First-principles data

Within MACE-MPA-0 (machine-learned potential), Pd2LuSb in #225 (remark: doubtful: the cell is unstable against strain in DFT) is found to have a bulk modulus of 114 GPa.
CuPtPO2 in #36 was studied in PBEsol, where its bulk modulus equals 126 GPa.
In5Hf3 in #47 was studied in SevenNet-l3i5 (machine-learned potential), where its bulk modulus equals 87 GPa.
BaFePdP2 in F222 (on the lattice of BaFeNiP2) was studied in r2SCAN (remark: doubtful: the cells may be in different spin or electronic states, so their differences needn't come from the stated change), where its bulk modulus equals 96 GPa.
Within PET-OMat-S (machine-learned potential), AuCaP in #187 is found to have a bulk modulus of 70 GPa.
Within PBEsol, MoOs3 in Pmmn is found to have a bulk modulus of 389 GPa.
Within PBEsol, InTa4C2As in #187 is found to have a bulk modulus of 208 GPa.
Within PBEsol, Gd3Se2F4 in #139 is found to have a bulk modulus of 87 GPa.